DFT results

## substitutional C on the Se site in a freestanding puckered SnSe monolayer
dielectric-dependent range-separated hybrid r²SCAN results
remark: one charge is never the lowest in HSE06 (negative U); an unsure charge correction; such values missed their lab check
transition level above valence band (-1/-2): 1.24 eV
transition level below conduction band (-1/-2): 0.95 eV
transition level relative to the vacuum level (-1/-2): -3.84 eV